When copper(I) gallium oxide (#160) ((101̄0) in-plane biaxial strain of +2.4%, no out-of-plane cell relaxation) is calculated with DFT (LDA), the density of states N(E) averaged over approximately EF ± 0.2 eV is 0.347 states/eV per atom, the ⟨vF⟩ is 1.813 10⁵ m/s, the energy difference ΔE with respect to the unstrained lattice is 9.854 meV atom⁻¹ and the ⟨σ∥⟩ (tension positive) is 5.707 GPa.